Simulation summary

r²SCAN+rVV10 gives GeH4 adsorbed on Si(111) with monolayer CH3 termination of the top Si atoms (molecularly adsorbed at 0.87 per nm²) a shortest adsorbate-surface Ge(ads)···H(surf) contact (non-bonded) of 3.11 Å and a maximum change in Ge–H bond length upon adsorption of 0.002 Å.